DFT results

| formula | space group | system | theory | result |
|---|---|---|---|---|
| one Fe adatom on unsupported graphene with a divacancy whose 4 edge carbons are replaced in alternation by N and O | - | relaxed adsorption geometry | r2SCAN+rVV10 | q_Bader(Fe) 1.12 e; minimum Fe–N distance 1.88 Å; minimum Fe–O distance 1.90 Å |
| single Fe atom on unsupported 1H-phase MoTe2 monolayer with one Mo atom removed | - | relaxed adsorption geometry | r2SCAN+rVV10 | q_Bader(Fe) 0.44 e; Hirshfeld magnetic moment of Fe 2.25 μB; total magnetisation 2 μB; minimum Fe–Te distance 2.60 Å |
| Nb (columbium) | No. 229 | Fe solute atom at an Nb lattice site, coherent TB on (112),, after a lateral shift from the ideal structure | r2SCAN meta-GGA | net atomic charge of Fe from Bader analysis, site nearest the fault plane -0.65 e; distance between iron and its closest atom, for Fe on the site nearest the fault plane 2.76 Å; net atomic charge of Fe from Bader analysis, far from the fault -0.73 e; Fe nearest-neighbour distance far from the fault plane 2.786 Å; ΔV_rel at a site remote from the fault plane -6.8 Å3 |
| one Fe atom on substrate-free monolayer 1H-WS2 with an isolated O_S point defect in the top S sublayer | - | landing site when arriving from above | r2SCAN+rVV10 | q_Bader(Fe) 0.62 e; Hirshfeld magnetic moment of Fe 3.58 μB; total magnetisation 4 μB; minimum Fe–O distance 2.07 Å; minimum Fe–S distance 2.32 Å; minimum Fe–W distance 2.70 Å |
| one Fe atom on a substrate-free 1H-TaS2 single layer with an isolated S vacancy in the upper atomic plane of S | - | adsorbed from below | rev-vdW-DF2 | q_Bader(Fe) 0.47 e; minimum Fe–S distance 2.17 Å; minimum Fe–Ta distance 2.69 Å |
| Al3Sc (scandium trialuminide) | No. 221 | Fe substituting for Sc at the (111) antiphase boundary, R = 1/2[1-10] | r2SCAN meta-GGA | net atomic charge of Fe from Bader analysis, site nearest the fault plane -0.55 e; distance between iron and its closest atom, for Fe on the site nearest the fault plane 2.633 Å; net atomic charge of Fe from Bader analysis, far from the fault -0.30 e; Fe nearest-neighbour distance far from the fault plane 2.809 Å; ΔV_rel at a site remote from the fault plane -8.8 Å3 |
| single Fe atom on free-standing monolayer 1H-WSe2 with a V_WSe3 vacancy complex (one W and three neighbouring Se, cut from the upper face) | - | adsorbed from below | r2SCAN+rVV10 | q_Bader(Fe) 0.59 e; Hirshfeld magnetic moment of Fe 2.88 μB; total magnetisation 2 μB; minimum Fe–Se distance 2.34 Å; minimum Fe–W distance 2.95 Å |
| Mo (molybdenum) | No. 229 | Fe solute atom at an Mo lattice site, coherent TB on (112), | r2SCAN meta-GGA | net atomic charge of Fe from Bader analysis, site nearest the fault plane -0.02 e; distance between iron and its closest atom, for Fe on the site nearest the fault plane 2.728 Å; net atomic charge of Fe from Bader analysis, far from the fault 0.01 e; Fe nearest-neighbour distance far from the fault plane 2.721 Å; ΔV_rel at a site remote from the fault plane -2.8 Å3 |
| single Fe atom on freestanding 1T-SnS2 monolayer with one S vacancy in the top S layer | - | adsorbed from below | r2SCAN+rVV10 | q_Bader(Fe) 0.93 e; Hirshfeld magnetic moment of Fe 3.28 μB; total magnetisation 4 μB; minimum Fe–S distance 2.17 Å; minimum Fe–Sn distance 2.72 Å |
| TiN | Fm-3m | interstitial Fe | r2SCAN meta-GGA | Fe Bader charge 0.40 e; Fe site moment, m(Fe) 0.0 μB; relaxation volume 15.6 Å3; minimum Fe-N distance 1.92 Å; minimum Fe-Ti distance 2.13 Å |
| lone Fe atom on a substrate-free pristine 1T-TiS2 single layer | - | relaxed adsorption geometry | r2SCAN+rVV10 | q_Bader(Fe) 0.77 e; Hirshfeld magnetic moment of Fe 2.80 μB; total magnetisation 2 μB; minimum Fe–S distance 2.17 Å; minimum Fe–Ti distance 2.77 Å |